compound & space group & case & functional & remark & result \\
\hline
gas-phase reaction SnCl4(C2H4) → SnCl4 + C2H4 & - & - & ωB97M-V//PBE0-D3(BJ) & not checked against measurements; a ligand is only loosely held & DH_298 (bond dissociation enthalpy) 10.0 kJ mol⁻¹; Δ$_{r}$G (298 K, 1 bar) -22 kJ mol⁻¹; Δ$_{r}$G (500 K, 1 bar) -46 kJ mol⁻¹; Δ$_{r}$G (700 K, 1 bar) -71 kJ mol⁻¹ \\
gaseous GeF4(OMe2) & - & - & PBE0-D3(BJ) & - & Ge-F bond length (central atom to ligand) 1.705 Å; Ge-O bond length (central atom to ligand) 2.201 Å; q(Ge) of the central atom, IAO 1.96 e; Q$_{Bader}$ of the central Ge 2.73 e \\
amorphous ternary oxide containing gallium and zinc in a mole ratio of 5 to 1 & - & O atom (bonded to 3 Ga; 3.75 Å from the defect) at interstitial H (charge +1; as a hydroxyl; nearest metals Ga at 2.5 Å, Zn at 2.6 Å, Ga at 2.8 Å, Ga at 3.4 Å and Zn at 3.5 Å) & LAK on r2SCAN geometries & such values missed their lab check; a learned potential made the glass; includes a lasting rearrangement of the glass & ¹⁷O QCC (C_Q) 5.01 MHz \\
amorphous Si$_{36}$O$_{75}$H$_{6}$ cell representing SiO$_{2}$ with one OH per six silicon atoms & - & one CO molecule, bottleneck site of one supercell, within a ring formed by 12 Si and 12 O atoms, centred 0.5 Å from the closest atom of the undistorted network, shortest contact C···H = 2.50 Å & transition-state theory on r2SCAN+rVV10 & not checked against measurements; the glass is a bond-switching model; the top is approximate, as no saddle converged; uncertain by an order of magnitude or more; a real film may be far more permeable & log_10 of the 25 °C dilute-gas permeability through that cell, expressed in mol s⁻¹ m⁻¹ Pa⁻¹ -25.8; log_10 of the 200 °C dilute-gas permeability through that cell, expressed in mol s⁻¹ m⁻¹ Pa⁻¹ -21.7; log_10 of the 400 °C dilute-gas permeability through that cell, expressed in mol s⁻¹ m⁻¹ Pa⁻¹ -19.6 \\
Ta in place of one Mo atom 1.5 Å below the Si-terminated Mo3Si(110) surface & - & - & rev-vdW-DF2 & - & h_Ta above the clean-surface top atomic plane -1.48 Å; distance of Ta from the ideal lattice position 0.05 Å; closest tantalum–molybdenum contact distance 2.47 Å; closest tantalum–silicon contact distance 2.67 Å; net Bader charge of Ta 0.69 e; largest atomic displacement in the host lattice 0.03 Å \\
gaseous ZnCl2(NH3)⁻ & - & doublet, anion of: amminedichlorozinc & ωB97X-D3(BJ) & - & net atomic charge of zinc in the Hirshfeld scheme 0.00 e; Hirshfeld net atomic charge on each chlorine -0.54 e; Hirshfeld ligand charge q(NH₃) 0.08 e; Hirshfeld spin density on Zn 0.79; Hirshfeld spin density on each chlorine atom 0.07; Hirshfeld spin population of the ammine ligand 0.07 \\
4H-SiC & - & (N$_{\mathrm{C}}$ + N$_{\mathrm{i}}$) complex, 4H polytype, charge +1, spin 1/2, on the quasi-cubic site of C, about Cs symmetry, nucleus: N with 4 Si at 1.85 to 1.92 Å, part of the defect, 3.78 Å from the atom with the most spin & r2SCAN on HSE06 geometries & in a test radical the isotropic part was over 25% off the all-electron value & a$_{iso}$(¹⁴N) 7.81 MHz; dipolar hyperfine coupling T of ¹⁴N (A∥ = A$_{iso}$ + 2T) 0.64 MHz \\
Ne + Y system (two neutral atoms in free space) & - & lowest-energy spin-unrestricted solution found & scalar-relativistic r2SCAN & - & expectation value of the total spin-squared operator S² at r = 1.8 Å 0.83; expectation value of the total spin-squared operator S² at r = 2 Å 0.89; expectation value of the total spin-squared operator S² at r = 2.2 Å 1.20; expectation value of the total spin-squared operator S² at r = 2.4 Å 1.21; expectation value of the total spin-squared operator S² at r = 2.6 Å 1.21; expectation value of the total spin-squared operator S² at r = 2.8 Å 1.21 \\
Ta((CH3)3CNH)(NH) adsorbed on N-terminated ε-TaN(10-11) & - & - & rev-vdW-DF2 & - & nearest surface N distance from adsorbate Ta 2.21 Å; nearest-neighbor distance from adsorbate Ta to surface Ta 2.77 Å; nearest surface Ta distance from adsorbate N 2.06 Å; longest C-C bond length in the adsorbate 1.54 Å; r$_{max}$(Ta–N), adsorbate-internal bonds 2.17 Å; d_C–N of the adsorbed species 1.50 Å \\
breaking of the Si-O bond in a cluster model of SiO$_{2}$, Si(OH)F$_{2}$-OSiH$_{3}$, on reaction with H$_{2}$SO$_{4}$ in the aqueous phase & - & associative mechanism, 3 additional explicit waters, preformed etchant complex at 1 mol/L & PBE0-D3(BJ)/SMD//B3LYP-D4 & this method missed its lab check & Gibbs free energy barrier at 25 °C (largest rise from the reactants or any preceding minimum) 73.1 kJ mol⁻¹; decadic logarithm of the Eyring–Polanyi rate per bond in s⁻¹ at 25 °C with the pre-formed etchant complex at 1 mol dm⁻³ 0.0 \\
Al$_{3}$Zr & I4/mmm & D0₂₃ structure & RPBE & not checked against measurements & unbound Schottky defect formation energy per f.u. 5.59 eV; antisite pair formation energy (non-interacting defects) 3.27 eV; Al Frenkel pair formation energy for well-separated defects 3.59 eV; Zr Frenkel pair formation energy for well-separated defects 5.00 eV \\
aqueous Si-Si bond oxidation by H$_{2}$O$_{2}$ with added NH$_{3}$ in the SiH$_{2}$(SiH$_{3}$)-SiH$_{3}$ cluster used to model silicon & - & 1 mol dm⁻³ preassociated etchant, 3 further water molecules treated explicitly, oxidation in more than one elementary step & r2SCAN-D4/SMD//B3LYP-D4 & this method missed its lab check; the change with temperature is unreliable & decadic logarithm of the Eyring–Polanyi rate per bond in s⁻¹ at 80 °C with the pre-formed etchant complex at 1 mol dm⁻³ 2.8 \\
amorphous Si$_{3}$N$_{4}$ with 4.3 NH$_{2}$ and 4.3 NH per 100 Å² of surface & - & reaction N-H* + SiPh(OMe)3 → N-SiPh(OMe)2* + MeOH (SiPh(OMe)3 = trimethoxy(phenyl)silane), 10 Pa gas pressure, 1.16 nm² cell & transition-state theory on r2SCAN+rVV10 & this method missed its lab check on sticking probabilities; its edge-sharing tetrahedra may be unusually reactive; one patch of a glass that a learned potential made; the slab has a lower form & log10 of the back-reaction rate constant in s⁻¹ at 250 °C 3.5; base-10 logarithm of the reactive sticking coefficient, 250 °C -10.7 \\
F/Si(100)-(2×1) (1 ML, one F per dimer atom) & - & C atom (in CH3; bonded to 3 H, and to Si of the surface) of reacted GaMe3 (split into C2H6Ga (on Si) and CH3 (on Si)), coverage = 0.85/nm2 & PBEsol ΔSCF on r2SCAN+rVV10 geometries & its lab check passed, but had no case like this; other products may be lower & C 1s core-level binding energy (CLBE, from the surface's pre-adsorption vacuum level, aligned to one measured peak) 289.63 eV \\
BH$_{2}$OC(CH$_{3}$)(CHC(CH$_{3}$)(O))* on Rh(211) & - & - & detailed balance with unit sticking on optB88-vdW//rev-vdW-DF2 & the same calculation in rev-vdW-DF2 missed its lab check on binding energies; some starts fell apart, so it may be short-lived & log10(k$_{des}$/s⁻¹) at 200 °C -8.2; log10(k$_{des}$/s⁻¹) at 300 °C -3.5; log10(k$_{des}$/s⁻¹) at 400 °C -0.2 \\
a 4-atom Rh cluster on fluorinated α-Al2O3(0001), with 15.3 bridging F per nm² & - & lowest form found, unreacted with the surface & r2SCAN+rVV10 & this method missed its lab check & −E$_{form}$ per atom of the adsorbed cluster, relative to isolated adatoms (positive = stable) 2.29 eV; detachment energy of one atom to an isolated adatom 3.60 eV; E/atom above the bulk metal 3.31 eV; binding energy per atom relative to free atoms (positive = bound) 2.48 eV; reaction energy for dissociation into adsorbed fragments of 2 and 2 atoms 4.18 eV \\
wurtzite-type Al$_{0.67}$Sc$_{0.33}$N with boron substituted on 16.7% of the cation sites & - & (0001) film, equibiaxial strain -1%, one SQS realization, cell contents Al$_{24}$Sc$_{16}$B$_{8}$N$_{48}$ & LDA & not checked against measurements & clamped static relative permittivity perpendicular to the c axis 11.72; static dielectric constant along c at fixed strain 16.80 \\
Ge & - & Ca$_{\mathrm{Ge}}$, RTA at 300 K, 1×10²⁰ cm⁻³ defects in the -2 charge state, Ca displaced on relaxation into an interstitial–vacancy-like pair, without phonon–carrier scattering & r2SCAN + T-matrix and Boltzmann transport & this method missed its lab check on dopants that give free carriers & frequency below which phonons contribute 50% of κ$_{L}$ 0.85 THz; phonon mean-free-path threshold below which 50% of heat conduction occurs 870 nm \\
ZrO$_{2}$ (polar orthorhombic, No. 29) doped with Al on 3.12% of cation sites and F on 1.56% of anion sites & - & zero pressure, single Zr$_{31}$AlO$_{63}$F SQS realization, uniform (no nucleation or domain walls) switching via Pbcm with through-plane O displacement past the cations & r2SCAN+rVV10 & - & average volume per cation in the transition-state structure 32.91 Å³; calculated energy band gap (at the transition state) 4.49 eV \\
ZnO & - & (Ga$_{\mathrm{Zn}}$ + V$_{\mathrm{Zn}}$) complex, charge 0, spin 1/2, about C1 symmetry, nucleus: O with 4 Zn at 1.96 to 1.99 Å, 3.01 Å from the atom with the most spin, the lower in isotropic coupling's size of 2 such & HSE & - & ¹⁷O isotropic hyperfine coupling constant -4.18 MHz; ¹⁷O anisotropic HFCC A$_{aniso}$ (A∥ = A$_{iso}$ + 2A_aniso) -5.69 MHz; oxygen-17 quadrupole coupling constant (QCC) -0.57 MHz; asymmetry parameter of the electric-field-gradient (EFG) tensor 0.41; net unpaired spin inside the atomic Voronoi polyhedron 0.030 electrons; N$_{s}$↑ − N$_{s}$↓ in the atom's PAW sphere 0.001 electrons \\
the gas-phase reaction Ru3(CO)12 → Ru3(CO)11 + CO & - & - & ωB97M(2)//PBE0-D3(BJ) & the same calculation in ωB97M-V missed its lab check; far from the other functionals & reaction enthalpy at 298 K 179.5 kJ mol⁻¹ \\
BH$_{2}$F adsorbed on B-precovered Mo(110) with 23.2 B atoms per nm² & - & surface cell area 1.12 nm² & rev-vdW-DF2 & this method missed its lab check on clean surfaces; a bond is so stretched that an adsorbate may be little more than its pieces & energy of adsorption (negative = exothermic) -1.34 eV; adsorption energy penalty vs. the clean surface (positive = weaker binding) 0.71 eV \\
gas-phase dissociative electron attachment e⁻ + HfEt(NMe2) → HfEt + NMe2⁻ & - & - & r2SCAN-D4//ωB97X-D3(BJ) & not checked against measurements; the spin-orbit correction may lower a closed shell slightly too much & thermodynamic threshold (T = 0 K) 3.52 eV \\
amorphous SiO$_{2}$ with 4.1 OH/nm² & - & reaction O-H* + MoCl5 → O-MoCl4* + HCl at a full inhibitor layer of CF3COOH (bound by CF3COOH + OH* → C2O2F3* + H2O; 3.4 per nm²), 10 Pa gas pressure, 1.45 nm² cell & transition-state theory on r2SCAN+rVV10 & not checked against measurements; a higher saddle may lie on the way; one patch of a glass that a learned potential made; the slab has a lower form; with estimated vibrations & log10(ν / s⁻¹) of the reaction out of the adsorbed state at 400 °C 13.2; log10[k(400 °C)/s⁻¹] for the adsorbed precursor state reacting -5.0 \\
amorphous HfO$_{2}$ with 6.7 OH/nm² & - & reaction [CH3O3S]* + HfCp(NMe2)3 → NMe2* + [CH3O3S]Hf(C5H5)(NMe2)2* (HfCp(NMe2)3 = (cyclopentadienyl)tris(dimethylamido)hafnium) at a full inhibitor layer of methanesulfonic acid (bound by MeSO3H + OH* → CH3SO3* + H2O; 4.2 per nm²), 1.19 nm² supercell & r2SCAN+rVV10 & not checked against measurements; from a constrained structure, not a true saddle; one patch of a glass that a learned potential made & transition-state energy relative to the separated reactants 1.22 eV; barrier height measured from the adsorbed state 1.99 eV \\
gas-phase ligand exchange between RhF6 and AlCl3 to form RhClF5 and AlCl2F & - & - & PW6B95-D3(BJ)//ωB97X-D3(BJ) & not checked against measurements & enthalpy of reaction at 298 K -70.8 kJ mol⁻¹ \\
gas-phase dissociative ionization e⁻ + LaHEt2 → LaHEt + C2H5⁺ + 2 e⁻ & - & - & B2GP-PLYP-D3(BJ)//ωB97X-D3(BJ) & not checked against measurements & thermodynamic threshold (T = 0 K) 10.75 eV \\
Ir(111)-(2×2) with 0.25 ML of O in fcc sites & - & O atom (bonded to C, and to Ir of the surface) of intact adsorbed acetone, coverage = 0.98/nm2 & r2SCAN ΔSCF on r2SCAN+rVV10 geometries & not checked against measurements & core-level O 1s binding-energy shift (relative to O bonded to C in gaseous acetone, after adding the adsorbate-free surface's work function) -0.11 eV; initial-state part of the O 1s shift (relative to O bonded to C in gaseous acetone, after adding the adsorbate-free surface's work function) 3.16 eV; final-state (screening) part of the O 1s shift (relative to O bonded to C in gaseous acetone, after adding the adsorbate-free surface's work function) -3.27 eV \\
SiGe:Al (F-43m, N_Al = 3.7×10²⁰ cm⁻³, 1.56% of Si sites) & - & ordered alloy, periodic dopants in charge state q = 0, undoped lattice parameters from r2SCAN, w/o SOC & TASK on r2SCAN geometries & not checked against measurements & L-valley energy relative to the conduction band minimum in the undoped host 0.541 eV; change from undoped to doped in the band-edge-referenced energy of the L conduction valley -0.001 eV \\
an isolated pair of neutral Ru and Xe atoms & - & lowest electronic state found, relative to the separate atoms & scalar-relativistic ωB97M-V & not checked against measurements & interatomic potential at 0.8 Å 664.1 eV; interatomic potential at 0.9 Å 421.9 eV; interatomic potential at 1 Å 274.6 eV; interatomic potential at 1.1 Å 179.2 eV; interatomic potential at 1.2 Å 117.8 eV; interatomic potential at 1.3 Å 78.11 eV \\
Ag & - & Ta$_{\mathrm{Ag}}$ & GGA-PBEsol & this method missed its lab check & principal value of the isotropic elastic dipole tensor, P (positive = expansive) 0.7 eV \\
gas-phase reaction AlH2(dmap) → AlH(CH3N(CH2)CH2CH(CH3)O) + H2 & - & dmap: 1-dimethylamino-2-propoxide & PBE0-D3(BJ) & - & ν‡ (magnitude of the imaginary frequency) 1214 cm-1; d(C–H) at the transition state for the bond being cleaved 1.608 Å; d(Al–H) at the transition state for the bond being cleaved 1.817 Å; H···H distance in the TS, forming bond 1.003 Å \\